First-principles data

An In atom (neighbours O at 2.04, 2.07, 2.19, 2.19 and 2.30 Å; nearest metal In at 3.01 Å; 3.29 Å from the defect) at an O vacancy (charge +2; the missing O was bonded to 3 In; nearest metals In at 2.3 Å, In at 2.4 Å, In at 3.3 Å, In at 3.4 Å and In at 4.0 Å) in In2O3 in the amorphous state was studied in HSE06 ΔSCF on r2SCAN geometries (remark: not checked against measurements; a learned potential made the glass; includes a lasting rearrangement of the glass; without the cell's charged background, about 0.2 eV higher per unit of positive charge), where its ΔE_B(In 3d) with respect to the pristine-film In average equals 0.27 eV.
An In atom (neighbours O at 2.11, 2.15, 2.18, 2.21 and 2.36 Å; H at 1.84 Å; nearest metal Ga at 3.14 Å; 1.84 Å from the defect) at an O vacancy with one H 3.6 Å away (charge -1; as H on metal; the missing O was bonded to 3 In; the metals nearest to the vacant site are Ga at 1.7 Å, In at 1.7 Å, In at 2.3 Å, In at 3.1 Å and In at 3.1 Å) in amorphous multicomponent oxide with In, Ga and Zn cations in a mole ratio of 3:1:1 was studied in LAK ΔSCF on r2SCAN geometries (remark: not checked against measurements; a learned potential made the glass; it may ionize in a larger cell; metals trap two of the electrons, and in HSE06 such forms are almost never as stable as charge +1; without the cell's charged background, about 0.2 eV higher per unit of positive charge), where its ΔE_B(In 3d) with respect to the pristine-film In average equals -0.07 eV.
Within HSE06 ΔSCF on r2SCAN geometries, an In atom (with a share of the trapped electrons; neighbours O at 2.13, 2.18, 2.18 and 2.31 Å; nearest metal In at 2.78 Å; 2.52 Å from the defect) at interstitial H (charge -1; as a hydroxyl; nearest metals In at 2.5 Å, In at 2.5 Å, In at 2.7 Å, Zn at 2.8 Å and In at 2.9 Å) in In-Zn-O in the amorphous phase (In:Zn at. ratio 1:1) (remark: not checked against measurements; a learned potential made the glass; it may ionize in a larger cell; metals trap two of the electrons, and in HSE06 such forms are almost never as stable as charge +1; without the cell's charged background, about 0.2 eV higher per unit of positive charge) is found to have a ΔE_B(In 3d) with respect to the pristine-film In average of -0.45 eV.
An In atom (bonded to 5 O at 2.11 to 2.28 Å and 1 N at 2.36 Å; bonded to the added N; 2.7 Å into the amorphous In3GaZn2O8 from the interface) at N on O's site with added H (charge 0; 2.4 Å into the amorphous In3GaZn2O8 from the interface) in a stack of HfO2 on In3GaZn2O8 (both amorphous) was studied in HSE06 ΔSCF (remark: atoms' shifts narrowly missed their lab check; one small model of the interface), where its In 3d binding energy shift relative to the average inside the defect-free amorphous In3GaZn2O8 equals -0.12 eV.
An In atom (with a share of the trapped electrons; neighbours O at 2.06, 2.16 and 2.19 Å; nearest metal Ga at 2.66 Å; 1.88 Å from the defect) at an O vacancy holding one H (charge -1; as H on metal; the missing O was bonded to 1 In, 1 Ga and 1 Zn; nearest metals Ga at 1.5 Å, In at 1.9 Å, Zn at 2.4 Å, Ga at 3.4 Å and Ga at 3.6 Å) in amorphous multicomponent oxide with In, Ga and Zn cations in a mole ratio of 2:1:1 was studied in LAK ΔSCF on r2SCAN geometries (remark: not checked against measurements; a learned potential made the glass; it may ionize in a larger cell; metals trap two of the electrons, and in HSE06 such forms are almost never as stable as charge +1; without the cell's charged background, about 0.2 eV higher per unit of positive charge), where its ΔE_B(In 3d) with respect to the pristine-film In average equals -0.53 eV.
An In atom (neighbours O at 2.07, 2.09, 2.11 and 2.12 Å; nearest metal In at 3.11 Å; 2.48 Å from the defect) at an O vacancy (charge +2; the missing O was bonded to 3 In; nearest metals In at 2.5 Å, In at 2.6 Å, In at 2.9 Å, Ga at 3.1 Å and In at 3.2 Å) in In-Ga-O in the amorphous phase (In:Ga at. ratio 3:1) was studied in LAK ΔSCF on r2SCAN geometries (remark: not checked against measurements; a learned potential made the glass; includes a lasting rearrangement of the glass; without the cell's charged background, about 0.2 eV higher per unit of positive charge), where its ΔE_B(In 3d) with respect to the pristine-film In average equals 0.73 eV.
An In atom (with a share of the trapped electrons; neighbours O at 2.15, 2.18, 2.33 and 2.50 Å; H at 2.40 Å; nearest metal Zn at 2.94 Å; 1.75 Å from the defect) at an O vacancy holding one H (charge -1; as H on metal; the missing O was bonded to 1 In and 3 Zn; nearest metals In at 1.7 Å, Zn at 1.9 Å, Zn at 2.0 Å, Zn at 2.2 Å and Zn at 3.1 Å) in In-Zn-O in the amorphous phase (In:Zn at. ratio 1:3) was studied in LAK ΔSCF on r2SCAN geometries (remark: not checked against measurements; a learned potential made the glass; it may ionize in a larger cell; metals trap two of the electrons, and in HSE06 such forms are almost never as stable as charge +1; without the cell's charged background, about 0.2 eV higher per unit of positive charge), where its ΔE_B(In 3d) with respect to the pristine-film In average equals -0.52 eV.
Within r2SCAN ΔSCF, an In atom (neighbours O at 2.15, 2.17, 2.22 and 2.43 Å; H at 1.73 Å; nearest metal Ga at 3.17 Å; 1.73 Å from the defect) at an O vacancy holding two H (charge 0; as two H on metals; the missing O was bonded to 3 In and 1 Ga; nearest metals Ga at 1.8 Å, In at 2.3 Å, In at 2.4 Å, In at 2.5 Å and In at 3.6 Å) in amorphous In-Ga-Zn oxide (In:Ga:Zn = 10:1:1) (remark: not checked against measurements; a learned potential made the glass; includes a lasting rearrangement of the glass) is found to have a ΔE_B(In 3d) with respect to the pristine-film In average of 0.39 eV.
An In atom (with a share of the trapped electrons; neighbours O at 2.11, 2.15 and 2.17 Å; nearest metal Zn at 2.52 Å; 1.65 Å from the defect) at an O vacancy with one H 3.5 Å away (charge -1; as H on metal; the missing O was bonded to 1 In and 3 Zn; the metals nearest to the vacant site are In at 1.6 Å, Zn at 1.9 Å, Zn at 2.6 Å, Zn at 2.6 Å and Zn at 3.0 Å) in amorphous In-Zn oxide (In:Zn = 1:5) was studied in LAK ΔSCF on r2SCAN geometries (remark: not checked against measurements; a learned potential made the glass; metals trap two of the electrons, and in HSE06 such forms are almost never as stable as charge +1; includes a lasting rearrangement of the glass; without the cell's charged background, about 0.2 eV higher per unit of positive charge), where its ΔE_B(In 3d) with respect to the pristine-film In average equals -0.32 eV.
The metal atom (of those within 4 Å) whose 1s level changes most at an O vacancy (charge +2) in amorphous multicomponent oxide with In, Ga and Zn cations in a mole ratio of 2:1:3 was studied in HSE06 ΔSCF on r2SCAN geometries (remark: not checked against measurements; a learned potential made the glass; without the cell's charged background, about 0.2 eV higher per unit of positive charge; some sites include a lasting rearrangement of the glass), where its mean In 3d core-level binding-energy shift over 13 In sites (relative to the In mean in the defect-free film) equals 0.41 eV, its min. ΔBE(In 3d) (13 In sites, vs. mean In BE of the defect-free film) equals -0.06 eV, its In 3d core-level binding energy shift relative to the In average in the defect-free film (maximum over 13 sites where the atom is In) equals 1.46 eV, its avg. ΔBE(In 3d) (3 sites bonded to 4 O, vs. mean In BE of the defect-free film) equals 0.38 eV, its avg. ΔBE(In 3d) (8 sites bonded to 5 O, vs. mean In BE of the defect-free film) equals 0.26 eV and its mean Zn 2p core-level binding-energy shift over 17 Zn sites (relative to the Zn mean in the defect-free film) equals 0.43 eV.
Within HSE06 ΔSCF on r2SCAN geometries, an In atom (neighbours O at 2.05, 2.11, 2.12, 2.19, 2.20 and 2.38 Å; nearest metal In at 3.07 Å) in In-Ga-O in the amorphous phase (In:Ga at. ratio 1:2) (defect-free, melt-quenched sample 4) (remark: not checked against measurements; a learned potential made the glass) is found to have a ΔE_B(In 3d) with respect to the pristine-film In average of -0.39 eV.
Within LAK ΔSCF on r2SCAN geometries, a metal with a share of the trapped electrons at an O vacancy (charge 0) in amorphous InGaZnO4 quenched at 3 K/ps (remark: not checked against measurements; a learned potential made the glass; some sites may ionize in a larger cell; some sites include a lasting rearrangement of the glass) is found to have an avg. ΔBE(In 3d) (9 sites bonded to 5 O, vs. mean In BE of the defect-free film) of -0.36 eV.